Calculated properties

[r2SCAN] O6 Re1 Sr3 (space group I4/m): density of states N(E) averaged over approximately E_F ± 0.4 eV = 0.276 states/eV per atom, spin polarization around the Fermi energy = 91.91 %, max. atomic spin moment m_s = 0.549 μB
[r2SCAN] Ni4 Sn6 Y1 (space group I-42m), (001) surface, film thickness 13.9 Å: calculated bandgap energy = 0.0 eV
[PBEsol+DMFT] B6 Hf1 V2 (space group P6/mmm): largest paramagnetic-state d-shell local moment at long times = 0.245 μB, largest equal-time local magnetic moment of any d shell = 1.796 μB, quasiparticle mass enhancement 1/Z = 1.238
[r2SCAN+rVV10] ScBiO3 (space group P21/c), (001) surface, 3.8 Å film: calculated minimum direct band gap = 4.503 eV
[r2SCAN] Bi3 Ir1 O7 (space group Cmcm), substitutional selenium on the bismuth site (4-fold site), 1 in every 12 substituted (remark: doubtful: the cell's symmetry or starting geometry may have kept it from a lower structure): density of states N(E) averaged over approximately E_F ± 0.4 eV = 0.352 states/eV per atom
[LC-ωPBE] SiO2 (silica) (space group C2): calculated largest spacing between adjacent energy levels near the Fermi level = 13.24 eV, calculated electronic gap between occupied and empty levels = 13.24 eV [experiment: SiO2 (amorphous, fused silica): band gap 9.0 eV (298 K)]
[rVV10] In1 Nb2 Rh2 Sb1 (space group I-42d) (remark: doubtful: it includes the strain energy of another functional's geometry): enthalpy of formation = -0.3 eV atom⁻¹
[SevenNet-l3i5 (machine-learned potential)] Ba2 O2 Se1 Te1 Zn2 (space group P3m1): G_H = 20.59 GPa, aggregate Young's modulus Y (VRH) = 53.52 GPa, single-crystal elastic constant C11 = 75.76 GPa, single-crystal elastic constant C12 = 34.97 GPa, single-crystal elastic constant C13 = 28.45 GPa, single-crystal elastic constant C33 = 67.08 GPa
[PBEsol+SOC] Co1 Cu1 Fe1 Ge1 Sn1 (space group Pmma): density of states N(E) averaged over approximately E_F ± 0.4 eV = 0.729 states/eV per atom, max. atomic spin moment m_s = 1.387 μB, magnitude of the largest atomic orbital magnetic moment = 0.059 μB
[HSE06] Pd5 V1 (space group Cmmm), (010) surface, film thickness 11.4 Å: density of states N(E) averaged over approximately E_F ± 0.2 eV = 0.527 states/eV per atom, spin polarization around the Fermi energy = 21.96 %, max. atomic spin moment m_s = 1.923 μB
[PET-OMAD-S (machine-learned potential)] As2 Ga1 In1 (space group I-42d), (110) surface, film thickness 6.2 Å: γ_surf = 0.6 J/m^2
[HSE06+D3(BJ)] Bi4 Sb2 Se3 Te6 (space group P3m1): calculated largest spacing between adjacent energy levels near the Fermi level = 0.676 eV, calculated electronic gap between occupied and empty levels = 0.676 eV
[PET-OMat-S (machine-learned potential)] Cu1 Pt12 Rh3 (space group P4/mmm): single-crystal elastic constant C44 = 85.82 GPa, VRH Poisson's ratio = 0.365
[PET-MAD-S 1.6+D3(BJ) (machine-learned potential)] At2 F1 La1 (space group R3m): single-crystal elastic constant C44 = 9.31 GPa, VRH Poisson's ratio = 0.269
[HSE06] Ge2 Si9 Sn1 (space group Cm), substitutional gallium on the tin site, 1 in every 4 substituted (remark: doubtful: it includes the strain energy of another functional's geometry): substitutional energy = 0.2 eV
[r2SCAN] Bi1 Lu1 O4 (space group C2/c): average electron effective mass = 0.29 m₀
[PBEsol] Te1 Ti3 (space group Pm-3m), (111) surface, film thickness 11.8 Å: density of states N(E) averaged over approximately E_F ± 0.2 eV = 1.079 states/eV per atom
[HSE06] O6 Sn1 Sr2 Ti1 (space group Fm-3m): calculated bandgap energy = 4.9 eV
[PBEsol] C2 Hf1 N2 Ti3 (space group P4/mmm), neutral missing nitrogen atom (next to 6 Ti), 32 atoms per supercell: density of states N(E) averaged over approximately E_F ± 0.4 eV = 0.279 states/eV per atom
[PBEsol+SOC] Ge1 Nd1 Sc1 (space group I4/mmm): magnetic moment per atom = 1.3 μB per atom
[HSE06] Zn2SnSiP4 (space group I-4), Ge substituting for P, 1 in 16 (remark: doubtful: it includes the strain energy of another functional's geometry): substitutional energy = 1.8 eV
[r2SCAN+rVV10] Mg2 O6 Sc1 Ta1 (space group R3), substitutional zirconium on the scandium site, 1 in every 4 substituted: net spin magnetisation per cell = 1 μB, max. atomic spin moment m_s = 0.191 μB
[PBEsol] Co5 Ga1 Mn4 (space group P4/mmm), substitutional silicon on the gallium site, 1 in every 4 substituted: density of states N(E) averaged over approximately E_F ± 0.4 eV = 0.777 states/eV per atom, spin polarization around the Fermi energy = 71.63 %, net spin magnetisation per cell = 65.5 μB, max. atomic spin moment m_s = 2.822 μB
[PBEsol] gamma-CuMoO4 (space group P-1), In substituting for Cu (site 2 of 3), 1 in 6 (remark: doubtful): substitutional energy = -2.3 eV